Computed values

At the r2SCAN meta-GGA level, a neutral vacant oxygen site (Va_O) in niobium dioxide (NbO2) in I4_1/a (16f (0.11, 0.39, 0.49), under oxygen-rich growth conditions) shows a net magnetic moment change Δμ of 0.0 μ_B. According to r2SCAN meta-GGA, a neutral O vacancy in Ba3SrBiO6 in R-3 (site 18f at 0.02 0.19 0.38, O-rich) has a net magnetic moment change Δμ of 0.0 μ_B. At the r2SCAN+U level, a neutral vacant oxygen site (Va_O) in ferric arsenate (FeAsO4) in P-1 (2i site at (0.26, 0.29, 0.48), O-rich conditions) shows a net magnetic moment change Δμ of 0.0 μ_B. At the r2SCAN+U level, a neutral vacant strontium site (Va_Sr) in SrMn4O8 in C2/m (Sr-rich chemical potentials) shows a net magnetic moment change Δμ of -2 μ_B.